## aniline adsorbed on α-cristobalite SiO2(101) with 4.9 OCH3 per nm², coverage 0.61 per nm², reacted: split into C7H9N (with CH3 from the surface, unbound) and H (on O), 1 N-H bond opened
ωB97M-V//r²SCAN+rVV10 results
remark: not checked against measurements; other products may be lower
reactive chemisorption energy, gas-phase reference (negative = exothermic): -1.01 eV

## AlMe2(OiPr) adsorbed on fluorinated rutile TiO2(110), with 5.2 terminal F and 5.2 bridging F per nm², coverage 0.87 per nm², reacted: split into AlC3H7O (on F and O) and C2H6 (unbound), 2 Al-C bonds opened and 1 C-C bond formed
HSE06-D3//r²SCAN+rVV10 results
remark: not checked against measurements; electrons probably enter the slab's conduction band, so it's sensitive to the cell and method; depends on the slab's thickness; counts from the monomer, though the vapour can be largely dimers; the surface is metastable, as it has a lower form; other products may be lower
reactive chemisorption energy, gas-phase reference (negative = exothermic): -4.28 eV

## NH2 adsorbed on GaAs(110) with one OH on each top Ga and one H on each top As, coverage 0.74 per nm², reacted: NH3 (with H from the surface, unbound)
RPBE-D3//r²SCAN+rVV10 results
remark: not checked against measurements; the surface is metastable, as it has a lower form; other products may be lower
reactive chemisorption energy, gas-phase reference (negative = exothermic): -2.23 eV

## MoF6 on the hydroxylated (111) surface of cubic bixbyite In2O3, 3.4 bridging OH nm⁻², coverage 0.56 per nm², reacted: split into MoOF5 (with O from the surface, on In) and F (on In), 1 Mo-F bond opened
RPBE-D3//r²SCAN+rVV10 results
remark: not checked against measurements; other products may be lower
reactive chemisorption energy, gas-phase reference (negative = exothermic): -2.57 eV

## MgCp2 on bare Cu(100), coverage 0.99 per nm², reacted: split into MgC5H5 (on Cu) and C5H5 (on Cu), 5 Mg-C bonds opened
rev-vdW-DF2 results
remark: the same calculation in r2SCAN+rVV10 missed its lab check; other products may be lower
reactive chemisorption energy, gas-phase reference (negative = exothermic): -1.79 eV

## SiH2(NEt2)2 adsorbed on bare Cu2O(111), coverage 0.81 per nm², reacted: split into SiC8H21N2 (on Cu and O) and H (on Cu), 1 Si-H bond opened
rev-vdW-DF2//r²SCAN+rVV10 results
remark: not checked against measurements; other products may be lower
reactive chemisorption energy, gas-phase reference (negative = exothermic): -2.66 eV

## SiH2I2 on the bare (0001) facet of hexagonal La2O3, coverage 0.83 per nm², reacted: split into SiH2I (on La and O) and I (on La), 1 I-Si bond opened
rev-vdW-DF2//r²SCAN+rVV10 results
remark: not checked against measurements; other products may be lower
reactive chemisorption energy, gas-phase reference (negative = exothermic): -2.39 eV

## GaMe3 adsorbed on β-Si3N4(0001) with 6.0 Cl and 6.0 NH per nm², coverage 0.67 per nm², reacted: split into GaC2H6Cl (with Cl from the surface, unbound) and CH3 (on Si), 1 Ga-C bond opened
r²SCAN+rVV10 results
remark: not checked against measurements; other products may be lower
reactive chemisorption energy, gas-phase reference (negative = exothermic): -1.01 eV

## atomic N adsorbed on hydroxylated α-Al2O3(1-102), with 4.1 terminal OH and 4.1 bridging OH per nm², coverage 0.82 per nm², reacted: NH (with H from the surface, on Al and O)
HSE06-D3//r²SCAN+rVV10 results
remark: not checked against measurements; other products may be lower
reactive chemisorption energy, gas-phase reference (negative = exothermic): -2.42 eV

## HBr on Pt(111) precovered with 0.25 ML O in fcc sites, (2×2) cell, coverage 0.94 per nm², reacted: split into Br (on Pt) and H (on O), 1 Br-H bond opened
vdW-DF2 results
remark: not checked against measurements; other products may be lower
reactive chemisorption energy, gas-phase reference (negative = exothermic): -0.90 eV

## Hf(NMe2)4 adsorbed on GaN(10-10), with one OH on each top Ga and one H on each top N, coverage 1.01 per nm², reacted: split into HfC6H18N3 (on O) and C2H7N (with H from the surface, unbound), 1 Hf-N bond opened
ωB97M-V//r²SCAN+rVV10 results
remark: not checked against measurements; other products may be lower
reactive chemisorption energy, gas-phase reference (negative = exothermic): -2.57 eV

## SiH(NMe2)3 adsorbed on bare wurtzite ZnO(10-10), coverage 0.75 per nm², reacted: split into SiC6H18N3 (on O and Zn) and H (on Zn), 1 Si-H bond opened
r²SCAN+rVV10 results
remark: not checked against measurements; other products may be lower
reactive chemisorption energy, gas-phase reference (negative = exothermic): -2.87 eV